HSE06@PBE gives GeSi10Sn (Cm) a calculated smallest direct gap of 1.422 eV.
HSE06 predicts that the barium zirconium titanium oxide Ba2ZrTiO6 (Fm-3m) has a calculated smallest direct gap of 3.746 eV.
SCAN predicts that the scandium indium gallium nitride Sc3In3GaN7 (R3m) ((0001) in-plane biaxial strain of +2.25%, no out-of-plane cell relaxation) has a calculated smallest direct gap of 1.324 eV.
vdW-DF-C09 gives GeSi (Cm) ((010)-plane biaxial strain: -1%) a calculated smallest direct gap of 0.651 eV.